First-principles data

At the LAK on r2SCAN geometries level, an H atom (neighbours In at 1.87 Å (which has 5 O), In at 1.94 Å (5 O); nearest O at 2.45 and 2.67 Å) at an O vacancy holding two H (charge +2; as one H on metal and a hydroxyl; the missing O was bonded to 4 In; nearest metals In at 1.9 Å, In at 2.0 Å, In at 2.4 Å, In at 2.6 Å and In at 3.3 Å) in amorphous In-Zn oxide (In:Zn = 2:1) (remark: such values missed their lab check, which had only other elements; a learned potential made the glass; includes a lasting rearrangement of the glass) shows a ²H NMR quadrupolar coupling parameter C_Q of 0.064 MHz and an EFG asymmetry parameter η of 0.14.
According to LAK on r2SCAN geometries, an H atom (neighbours In at 1.80 Å (which has 5 O); nearest O at 2.74 and 2.76 Å) at interstitial H (charge -1; as H on metal; nearest metals In at 1.8 Å, In at 2.7 Å, Zn at 2.9 Å, In at 2.9 Å and Zn at 3.5 Å) in amorphous In-Zn oxide (In:Zn = 1:1) (remark: such values missed their lab check, which had only other elements; a learned potential made the glass; the structure isn't a minimum in HSE06; usually not the lowest form at this charge) has a ²H NMR quadrupolar coupling parameter C_Q of 0.051 MHz and an EFG asymmetry parameter η of 0.02.
According to HSE06 on r2SCAN geometries, an H atom (neighbours In at 1.88 Å (which has 4 O), In at 2.04 Å (5 O); nearest O at 2.52 and 2.69 Å) at an O vacancy holding two H (charge +2; as one H on metal and a hydroxyl; the missing O was bonded to 3 In; nearest metals In at 2.2 Å, In at 2.3 Å, In at 2.4 Å, In at 3.2 Å and In at 3.2 Å) in In₂O₃ in the amorphous state (remark: such values missed their lab check, which had only other elements; a learned potential made the glass) has a ²H NMR quadrupolar coupling parameter C_Q of 0.048 MHz and an EFG asymmetry parameter η of 0.32.
At the r²SCAN level, an H atom (neighbours Ga at 1.79 Å (which has 4 O), In at 2.02 Å (5 O); nearest O at 2.49 and 2.56 Å) at an O vacancy holding one H (charge +1; as H on metal; the missing O was bonded to 1 In, 1 Ga and 1 Zn; nearest metals Ga at 1.8 Å, In at 2.1 Å, Zn at 2.3 Å, Ga at 3.1 Å and In at 3.7 Å) in amorphous In-Ga-Zn oxide (In:Ga:Zn = 3:2:1) (remark: such values missed their lab check, which had only other elements; a learned potential made the glass) shows a ²H NMR quadrupolar coupling parameter C_Q of 0.036 MHz and an EFG asymmetry parameter η of 0.74.
According to HSE06 on r2SCAN geometries, an H atom (neighbours Zn at 1.68 Å (which has 3 O), Zn at 1.74 Å (4 O), In at 2.29 Å (4 O); nearest O at 2.74 and 2.88 Å) at an O vacancy holding two H (charge +2; as one H on metal and a hydroxyl; the missing O was bonded to 1 In, 1 Ga and 2 Zn; nearest metals Zn at 2.0 Å, Zn at 2.0 Å, In at 2.2 Å, Ga at 2.4 Å and Zn at 3.4 Å) in In-Ga-Zn oxide (amorphous, 1:1:2 metal atomic ratio) (remark: such values missed their lab check, which had only other elements; a learned potential made the glass) has a ²H NMR quadrupolar coupling parameter C_Q of -0.043 MHz and an EFG asymmetry parameter η of 0.61.
At the HSE06 on r2SCAN geometries level, an H atom (of a hydroxyl; nearest O at 0.984 and 1.85 Å; its O has Ga at 1.89 Å (which has 4 O), Ga at 1.97 Å (5 O)) at interstitial H (charge +1; as a hydroxyl; nearest metals Ga at 2.3 Å, Ga at 2.4 Å, In at 2.8 Å, Ga at 2.9 Å and In at 3.0 Å) in In-Ga-Zn oxide (amorphous, 1:2:1 metal atomic ratio) (remark: such values missed their lab check, which had only other elements; a learned potential made the glass; includes a lasting rearrangement of the glass) shows a ²H NMR quadrupolar coupling parameter C_Q of 0.238 MHz and an EFG asymmetry parameter η of 0.16.
At the LAK on r2SCAN geometries level, an H atom (of a hydroxyl; nearest O at 0.980 and 1.66 Å; its O has In at 2.09 Å (which has 6 O), In at 2.23 Å (5 O)) at interstitial H (charge -1; as a hydroxyl; nearest metals Ga at 2.4 Å, In at 2.5 Å, In at 2.6 Å, Ga at 2.6 Å and Ga at 2.8 Å) in amorphous In-Ga oxide (In:Ga = 1:1) (remark: such values missed their lab check, which had only other elements; a learned potential made the glass; it may ionize in a larger cell; metals trap two of the electrons, and in HSE06 such forms are almost never as stable as charge +1; includes a lasting rearrangement of the glass) shows a ²H NMR quadrupolar coupling parameter C_Q of 0.232 MHz and an EFG asymmetry parameter η of 0.04.
At the LAK on r2SCAN geometries level, an H atom (of a hydroxyl; nearest O at 0.966 and 2.19 Å; its O has Ga at 1.88 Å (which has 5 O), Zn at 2.09 Å (5 O)) at interstitial H (charge -1; as a hydroxyl; nearest metals Ga at 2.4 Å, Zn at 2.7 Å, Ga at 2.7 Å, Ga at 3.0 Å and Zn at 3.1 Å) in amorphous Ga-Zn-O with Ga:Zn = 2:1 (remark: such values missed their lab check, which had only other elements; a learned potential made the glass; metals trap two of the electrons) shows a ²H NMR quadrupolar coupling parameter C_Q of 0.297 MHz and an EFG asymmetry parameter η of 0.03.
According to HSE06 on r2SCAN geometries, an H atom (of a hydroxyl; nearest O at 1.002 and 1.77 Å; its O has Ga at 1.97 Å (which has 4 O), Ga at 2.04 Å (4 O), Zn at 2.09 Å (4 O)) at interstitial H (charge -1; as a hydroxyl; nearest metals Ga at 2.3 Å, Zn at 2.6 Å, Ga at 2.6 Å, In at 2.8 Å and Zn at 2.9 Å) in amorphous In-Ga-Zn oxide (In:Ga:Zn = 1:4:1) (remark: such values missed their lab check, which had only other elements; a learned potential made the glass; metals trap two of the electrons, and in HSE06 such forms are almost never as stable as charge +1; includes a lasting rearrangement of the glass) has a ²H NMR quadrupolar coupling parameter C_Q of 0.197 MHz and an EFG asymmetry parameter η of 0.06.
At the r²SCAN level, an H atom (neighbours Zn at 1.92 Å (which has 4 O), In at 1.95 Å (5 O), In at 2.11 Å (5 O); nearest O at 2.39 and 2.39 Å) at interstitial H (charge -1; as H on metal; nearest metals Zn at 1.9 Å, In at 1.9 Å, In at 2.1 Å, In at 3.1 Å and In at 3.2 Å) in In-Ga-Zn oxide (amorphous, 3:1:1 metal atomic ratio) (remark: such values missed their lab check, which had only other elements; a learned potential made the glass; usually not the lowest form at this charge; includes a lasting rearrangement of the glass) shows a ²H NMR quadrupolar coupling parameter C_Q of -0.027 MHz and an EFG asymmetry parameter η of 0.65.